Simulation summary

Pt2CuAl (space group I4/mmm, No. 139), (100)-oriented surface, film 4.0 angstroms in thickness | DFT (r2SCAN) (remark: doubtful) | WF: 5.09 eV
TiPtAuCu (space group I-4m2, No. 119), (100)-oriented surface, film 11.7 angstroms in thickness | DFT (PBEsol) | WF: 4.96 eV
ScPtCu (space group I4mm, No. 107), (100)-oriented surface, film 8.4 angstroms in thickness | hybrid DFT (HSE06) | WF: 3.82 eV
Ti5CN4 (space group I4/mmm, No. 139), (001)-oriented surface, film 10.6 angstroms in thickness | DFT-LDA | WF: 2.99 eV
NiAuAgIn2 (space group P3m1, No. 156), (11-20)-oriented surface, film 6.6 angstroms in thickness | DFT (r2SCAN) | WF: 4.45 eV
Mg6Sn5Bi (space group Immm, No. 71), (001)-oriented surface, film 7.2 angstroms in thickness | DFT (PBEsol) | WF: 4.02 eV
TiCu2 (space group Cmcm, No. 63), (100)-oriented surface, film 11.8 angstroms in thickness | WC | WF: 4.76 eV
CaYRhGa (space group Amm2, No. 38), (010)-oriented surface, film 4.0 angstroms in thickness | BEEF-vdW | WF: 2.92 eV